Calculated properties

We ran detailed balance with unit sticking on optB88-vdW//rev-vdW-DF2 on Al(Me-amd)I2 on Al$_{3}$Sc(111) terminated by both Al and Sc (Me-amd: N,N'-dimethylacetamidinate) (remark: the same calculation in rev-vdW-DF2 missed its lab check on binding energies; an adsorbate has partly split; some starts fell apart, so it may be short-lived) and found that its log10(k$_{d}$/s⁻¹) for desorption at 200 °C is -2.5, its log10(k$_{d}$/s⁻¹) for desorption at 300 °C is 1.2 and its log10(k$_{d}$/s⁻¹) for desorption at 400 °C is 3.9.

We ran B2GP-PLYP-D3(BJ)//ωB97X-D3(BJ) on the appearance of F⁺ from gaseous CH$_{2}$FBr under electron impact (co-products: CH$_{2}$Br + 2 e⁻) (remark: this method's mean absolute error is over its lab check's limit) and found that its thermodynamic threshold energy at 0 K is 21.96 eV.

When the reaction [Sb(OH)$_{6}$]⁻ + Cl⁻ + H⁺ ⇌ [SbCl(OH)$_{5}$]⁻ + H$_{2}$O in aqueous solution is calculated with r2SCAN-D4/SMD//B3LYP-D4 with 12 explicit outer waters (remark: not checked against measurements, and ωB97M-V/SMD's mean absolute error on binding constants is 1.8 log units), the log K$_{eq}$ at 25 °C is -1.6.

When an O vacancy with 2 N in place of 2 O beside it near the interface of amorphous Al2O3 on bixbyite In2O3(001) (0.1 Å into the amorphous Al2O3 from interface 1) is calculated with HSE06 hybrid DFT (remark: one site in one model; includes a wider rearrangement of the stack; this method missed its lab check), the +3/+2 transition level above the VBM of bixbyite In$_{2}$O$_{3}$ is 1.04 eV and the +2/0 transition level above the VBM of bixbyite In$_{2}$O$_{3}$ is 1.72 eV.

When an ordered monolayer of the carboxylic acid C9H18O2 (R-COOH → RCOO* + ½ H2, R = octyl) on Co(0001) (clean surface) (3.81 molecules per nm², 1 per cell) is calculated with optB88-vdW on rev-vdW-DF2 geometries (remark: not checked against measurements), the reaction energy per molecule relative to the uncoated surface and gas-phase molecules (negative = favorable) is -2.00 eV.

We ran r2SCAN+rVV10 on one Cl2 molecule in amorphous SiO2 (at one cell's lowest site, centred 3.43 Å from the nearest atom of the undisturbed glass, closest contact Cl to O 2.90 Å, at rest) (remark: a learned potential made the glass) and found that its ω$_{harm}$ of the guest (highest mode, fixed host) is 540 cm⁻¹, its harmonic wavenumber ν̃ of the 2nd highest guest mode in a rigid glass matrix is 80 cm⁻¹, its harmonic wavenumber ν̃ of the 3rd highest guest mode in a rigid glass matrix is 70 cm⁻¹, its 4th highest harmonic normal-mode frequency of the gas species with the glass network fixed is 60 cm⁻¹, its 5th highest harmonic normal-mode frequency of the gas species with the glass network fixed is 50 cm⁻¹ and its 6th highest harmonic normal-mode frequency of the gas species with the glass network fixed is 40 cm⁻¹.

When polar orthorhombic Hf$_{0.5}$Zr$_{0.5}$O$_{2}$ (space group 29) with a cation-site Ce fraction of 12.5% (stress-free, one quasi-random Hf14Zr14Ce4O64 cell, single domain, axis 1 the long one and 3 along the polarization as counted from fluorite) is calculated with r2SCAN+rVV10, the e33 (clamped-ion) is 0.64 C/m², the piezoelectric tensor component e33, internal-displacement contribution is -2.29 C/m² and the elastic stiffness coefficient C33, clamped-ion contribution is 423 GPa.

When a Zn atom (neighbours O at 1.91, 1.94, 2.05 and 2.07 Å; nearest metal Zn at 2.86 Å; 2.52 Å from the defect) at interstitial H (charge +1; as a hydroxyl; nearest metals Zn at 2.5 Å, Zn at 2.5 Å, Zn at 2.5 Å, Zn at 2.6 Å and Zn at 2.7 Å) in amorphous ternary oxide containing indium and zinc in a mole ratio of 1 to 3 is calculated with HSE06 on r2SCAN geometries (remark: such values missed their lab check; a learned potential made the glass), the electric quadrupole interaction constant C_Q(⁶⁷Zn) is 25.0 MHz and the quadrupolar asymmetry is 0.56.

We ran r2SCAN+rVV10 on the etch step *OH + *OH → *O + H2O(g) (H2O forming from OH and a neighbouring OH; once the site has reacted with 2 HBr) on adsorbate-free MgO(100) (1.41 nm² cell) (remark: not checked against measurements) and found that its E$_{des}$ of the gaseous product is 1.22 eV.

We ran rev-vdW-DF2//r2SCAN+rVV10 on the reaction Ru(dmbd)(CO)3 → Ru(dmbd)(CO)2* + CO* (Ru(dmbd)(CO)3 = tricarbonyl(2,3-dimethylbutadiene)ruthenium) at a full inhibitor layer of (dimethylamino)trimethylsilane (bound by SiMe3(NMe2) → SiC5H14N* + ½ H2; 1.9 per nm²), less one molecule per cell, on bare (0001) face of ruthenium (1.57 nm² cell) (remark: not checked against measurements; from a constrained structure, not a true saddle) and found that its transition-state level, with the zero of energy at the separated reactants is -3.50 eV and its activation energy E$_{a}$ referenced to the adsorbed state is 0.11 eV.

We ran transition-state theory on HSE06-D3(BJ)//r2SCAN+rVV10 on the reaction [C2H2N3]* + Hf(NMe2)4 → NMe2* + [C2H2N3]Hf(NMe2)3 (Hf(NMe2)4 = tetrakis(dimethylamido)hafnium) at a full inhibitor layer of 1,2,4-triazole (bound by triazole + NH2* → C2H2N3* + NH3; 3.4 per nm²) on a-Si$_{3}$N$_{4}$ with 4.3 NH$_{2}$/nm² and 4.3 NH/nm² (1.16 nm² cell, gas at 10 Pa) (remark: not checked against measurements; its edge-sharing tetrahedra may be unusually reactive; one patch of a glass that a learned potential made; the slab has a lower form; with estimated vibrations) and found that its lg(r$_{net}$ / s⁻¹) per site, competing pathways excluded, T = 150 °C is -16.2, its lg(r$_{net}$ / s⁻¹) per site, competing pathways excluded, T = 250 °C is -14.4 and its lg(r$_{net}$ / s⁻¹) per site, competing pathways excluded, T = 350 °C is -13.1.

We ran HSE06 hybrid DFT on an N vacancy near the interface of Si3N4 on the polar faces of GaN (5.5 Å into the amorphous Si3N4 from interface 1, the Ga face, (0001), of GaN against Si3N4, at a site bonded to 3 Si) (remark: one site in one model; includes a wider rearrangement of the stack; the defect moves or rebonds away from this site; not converged with the cell's size; this method missed its lab check) and found that its spacing of the (q/q−1) and (q+1/q) charge transition levels, U_eff = ε(q/q−1) − ε(q+1/q), at q = 0 is -1.39 eV.

When the product complex of the gas-phase ligand exchange SiH(N(CH3)2)3 + AlH3 → SiH2(N(CH3)2)2 + AlH2(N(CH3)2) (singlet) is calculated with ωB97X-D3(BJ), the r_Si–N (bond cleaved in the reaction) is 2.18 Å, the Mayer bond order of the reaction's scissile Si–N bond is 0.41, the r_Al–H (bond cleaved in the reaction) is 3.58 Å, the Mayer bond order of the reaction's scissile Al–H bond is 0.00, the r(Si–H) for the bond made in the reaction is 1.49 Å and the Mayer bond order of the new Si–H bond made by the reaction is 0.99.

We ran a collision-limit estimate on CCSD(T)//PBE0-D3(BJ) on the gas-phase reaction BMe2(NCO) → BMe2 + NCO (remark: not checked against measurements) and found that its log₁₀ of the upper-bound high-pressure-limit rate coefficient in s⁻¹ at 200 °C is -43.6, its log₁₀ of the upper-bound high-pressure-limit rate coefficient in s⁻¹ at 300 °C is -32.7 and its log₁₀ of the upper-bound high-pressure-limit rate coefficient in s⁻¹ at 400 °C is -25.0.

When an In atom (bonded to 6 O; 3.46 Å from the defect) at interstitial H (charge -1; as a hydroxyl; nearest metals In at 2.6 Å, In at 2.6 Å, In at 3.2 Å, Ga at 3.2 Å and In at 3.3 Å) in amorphous In-Ga oxide (In:Ga = 3:1) is calculated with r2SCAN meta-GGA (remark: not checked against measurements; a learned potential made the glass; it may ionize in a larger cell; metals trap two of the electrons, and in HSE06 such forms are almost never as stable as charge +1; without the cell's charged background, about 0.2 eV higher per unit of positive charge; with the core hole its sign may differ), the In 1s XPS binding energy shift (initial-state approximation) referenced to the mean of all In sites in the defect-free film is -0.23 eV and the In 1s BE shift (initial state only, same atom, defective minus pristine) is 0.05 eV.

When an O atom (neighbours Ga at 1.88 Å (which has 5 O), Zn at 2.01 Å (4 O), Zn at 2.02 Å (4 O), Ga at 2.07 Å (4 O); 2.43 Å from the defect) at interstitial H (charge -1; as H on metal; nearest metals Ga at 1.5 Å, Zn at 2.6 Å, Ga at 3.0 Å, Ga at 3.0 Å and Ga at 3.1 Å) in non-crystalline In–Ga–Zn oxide with [In]:[Ga]:[Zn] = 1:3:2 is calculated with r2SCAN ΔSCF (remark: not checked against measurements; a learned potential made the glass; usually not the lowest form at this charge; without the cell's charged background, about 0.2 eV higher per unit of positive charge), the oxygen 1s core-level binding energy minus its mean value in the film without defects is -0.12 eV.

We ran BEEF-vdW on rescaled rev-vdW-DF2 geometries on W in place of one Al atom 4.2 Å below the Al/Ni-terminated NiAl(110) surface (remark: the same calculation in rev-vdW-DF2 missed its lab check on pure metals) and found that its E$_{sub}$ (W replacing Al, solid W and Al as references) is 2.44 eV.

We ran r2SCAN+rVV10 on a-Al$_{2}$O$_{3}$ with surface OH (rearranged structure) after OH → F exchange at 0.9 sites/nm² (1.11 nm² cell) (remark: one patch of a glass that a learned potential made) and found that its VBM of the upper half of the slab vs. vacuum is -6.06 eV and its conduction band minimum of the slab's upper half relative to vacuum is -1.82 eV.

When polar o-Hf$_{0.5}$Zr$_{0.5}$O$_{2}$ co-doped with cation-site Al (3.12%) and anion-site F (1.56%) (stress-free, one quasi-random Zr16Hf15AlO63F cell) is calculated with r2SCAN meta-GGA, the mean static k value at fixed strain is 23.5, the long-axis (a) static dielectric constant, strain-clamped is 20.0, the static dielectric constant along b at fixed strain is 25.5 and the ε$_{c}$ at fixed strain (static, polar axis) is 25.1.

When gaseous CrI⁺ (quintet, cation of: chromium monoiodide) is calculated with ωB97X-D3(BJ), the zero point energy (ZPE) is 0.017 eV and the harmonic vibrational frequency is 271 cm⁻¹.

We ran harmonic transition-state theory on optB88-vdW//rev-vdW-DF2 on the reaction CCHCHCHC* → CCHCHCC* + H* on Al/Co-terminated CoAl(110) (remark: the same calculation in rev-vdW-DF2 missed its lab check on barriers) and found that its decadic logarithm of the forward rate coefficient in s⁻¹ at 200 °C is -5.7, its decadic logarithm of the forward rate coefficient in s⁻¹ at 300 °C is -2.4, its decadic logarithm of the forward rate coefficient in s⁻¹ at 400 °C is -0.1 and its lg(k$_{rev}$/s⁻¹) at 300 °C, site-normalised, unit coverages is -0.5.

We ran B2GP-PLYP-D3(BJ)//ωB97X-D3(BJ) on the gas-phase dissociative electron attachment e⁻ + HNEtMe → CH2NHMe + CH3⁻ (parent molecule: ethylmethylamine) (remark: not checked against measurements) and found that its thermodynamic threshold energy at 0 K is 3.39 eV.

When gaseous Ti(NH2) (name: amidotitanium) is calculated with binary-encounter-Bethe (BEB) theory on Hartree-Fock orbitals with an ωB97M-V threshold (remark: not checked against measurements; Hartree-Fock's electronic state may differ from DFT's), the peak electron-impact total ionization cross section (TICS) is 7.49 Å² and the energy of the electron-impact ionisation cross-section maximum is 61 eV.

We ran HSE06 on r2SCAN+rVV10 geometries on wurtzite-structure AlN with 8.33% of its cation sites occupied by B ((0001) film at 0% biaxial strain, one quasi-random Al44B4N48 cell, uniform polarization reversal through the layered hexagonal structure) and found that its calculated energy band gap (at the transition state) is 4.9 eV.

We ran rev-vdW-DF2 on the band of the symmetric Si-C stretch of CH3 bonded to Si (one mode per cell) at the reacting site after the step Si-H* + SiMe3(NMe2) → Si-SiMe3* + HNMe2 on Si(110) slab with a single H atom adsorbed on every top-layer atom (1.3 nm² cell) (remark: the product may have lower forms) and found that its harmonic frequency is 611 cm⁻¹.

We ran r2SCAN-D4//ωB97X-D3(BJ) on the gas-phase ion-pair formation e⁻ + HfEtCl3 → HfCl3⁻ + C2H5⁺ + e⁻ (remark: not checked against measurements) and found that its thermodynamic threshold energy at 0 K is 10.16 eV.

When alpha-Ta2C (space group P-3m1) is calculated with rev-vdW-DF2, the shortest C-C interatomic distance is 3.111 Å, the d$_{min}$(C-Ta) is 2.191 Å and the shortest Ta-Ta interatomic distance is 3.026 Å.

When Ga$_{9}$Rh$_{2}$ (space group No. 7) (r2SCAN structure, axes b < a < c) is calculated with LAK, the ratio λ/⟨σ⟩ of mean free path to direction-averaged conductivity (constant λ) is 31.4 ×10⁻¹⁶ Ω m².

When a pair of neutral Na and Ta atoms in vacuum (lowest electronic state found, spin-unrestricted) is calculated with scalar-relativistic r2SCAN, the expectation value of the S² operator with the atoms 0.25 Å apart is 2.05, the expectation value of the S² operator with the atoms 0.3 Å apart is 2.00, the expectation value of the S² operator with the atoms 0.35 Å apart is 2.00, the expectation value of the S² operator with the atoms 0.4 Å apart is 2.00, the expectation value of the S² operator with the atoms 0.45 Å apart is 2.00 and the expectation value of the S² operator with the atoms 0.5 Å apart is 2.01.

When wurtzite-structure AlN with 25% of its cation sites occupied by Dy (stress-free, one quasi-random Al36Dy12N48 cell, single domain) is calculated with r2SCAN+rVV10, the e33 (clamped-ion) is -0.53 C/m², the piezoelectric tensor component e33, internal-displacement contribution is 2.35 C/m² and the elastic stiffness coefficient C33, clamped-ion contribution is 387 GPa.

When a pair of neutral Ti and Ta atoms in vacuum (lowest electronic state found, head-on collision, by centre-of-mass energy) is calculated with scalar-relativistic Hartree-Fock (remark: not checked against measurements; lacks spin-orbit coupling, which matters here), the distance of closest approach at 3 eV is 1.980 Å, the distance of closest approach at 10 eV is 1.584 Å, the distance of closest approach at 30 eV is 1.333 Å and the distance of closest approach at 100 eV is 1.067 Å.

When the point defect Ti$_{\mathrm{i}}$ in 4H-carborundum (4H polytype, charge +1, spin 3/2, about C3v symmetry, nucleus: Si with 4 C at 1.79 to 1.98 Å and 1 Ti at 2.22 Å, 2.22 Å from the atom with the most spin, mean of 3 alike) is calculated with HSE06 hybrid DFT (remark: the isotropic part lacks core polarization), the smallest-magnitude principal value of the ²⁹Si hyperfine tensor is 0.48 MHz, the intermediate-magnitude principal value of the ²⁹Si hyperfine tensor is -0.66 MHz and the ²⁹Si principal hyperfine coupling constant of largest magnitude is -7.17 MHz.